Computed values

double perovskite Ba2CaMoO6, +3% biaxial strain in the (001) plane; HSE06@PBE; calculated direct band gap: 3.864 eV